Task: estimate the DFT (PBEsol) result for CoAl3 (space group Pm-3m) (ε_[111] = -2.4%, uniaxial).
Answer: calculated band gap 0.0 eV

Task: estimate the DFT (PBEsol) result for HfSi (space group Cmmm).
Answer: lowest optical phonon frequency at Γ (imaginary shown as negative) 99.26 cm^-1

Task: estimate the rev-vdW-DF2 result for a nanosheet of Cu2WS4 (remark: without LO-TO splitting).
Answer: highest phonon wavenumber at q = 0 (without LO–TO splitting) 441 cm^-1

Task: estimate the DFT (PBE) result for Li2SnN2 (space group P-3m1).
Answer: average volume per atom 10 Å3/atom

Q: What does DFT (PBEsol) give for TiMoGe2Si2 (space group C2) ((100) biaxial strain, ε∥ = +2.4%, ε⊥ = 0)?
A: The DOS within ~0.2 eV of EF is 0.461 states/eV per atom, the strain energy is 18.46 meV atom⁻¹ and the ⟨σ∥⟩ (tension positive) is 8.443 GPa.

Task: estimate the DFT (PBEsol) result for CsTlCl3 (space group Fm-3m) ((001)-plane biaxial strain: -3%).
Answer: electron band mass 0.21 m0

Task: estimate the DFT (PBE) result for LaLuTa2S8 (space group Cm).
Answer: mean distance between the lutetium site and the 5 closest atoms 2.684 Å

Q: What does SevenNet-0 (machine-learned potential) give for BaSrZr2O6 (space group Amm2) (ε_[001] = +2.4%, uniaxial)?
A: The strain energy is 4.679 meV atom⁻¹ and the uniaxial normal stress (compression negative) is 4.090 GPa.

Task: estimate the MACE-MPA-0 (machine-learned potential) result for W2MoCrC4 (space group Pmm2) ((001)-plane biaxial strain: -1.5%).
Answer: average volume per atom 10 Å3/atom

Q: What does DFT (PBEsol) give for BaSrHf2O6 (space group Cmmm)?
A: The hole effective mass (harmonic mean over directions) is 1.191 m0.

Q: What does DFT (PBE) give for Ni3Ge2 (space group P-6m2) (remark: doubtful: it includes the strain energy of another functional's geometry)?
A: The heat of formation is -0.2 eV/atom.

Task: estimate the WC result for NbW3Se6Te2 (space group Pm) (ε_[010] = -1.6%, uniaxial) (remark: doubtful).
Answer: DOS within ~0.4 eV of EF 0.290 states/eV per atom

Task: estimate the DFT (PBE) result for hcp Co ((0001)-plane biaxial strain: -2%) (remark: doubtful).
Answer: mean carrier speed at the Fermi energy 3.504 10⁵ m/s

Q: What does PET-OMat-S (machine-learned potential) give for Ba2CdB6O12 (space group R-3)?
A: The average volume per atom is 13 Å3/atom.

Task: estimate the optB88-vdW result for Ta3CB2 (space group Amm2).
Answer: DOS within ~0.4 eV of EF 0.410 states/eV per atom

Task: estimate the PET-OMat-S (machine-learned potential) result for MnCoPt3Ni3 (space group Pmm2).
Answer: bulk modulus K 173 GPa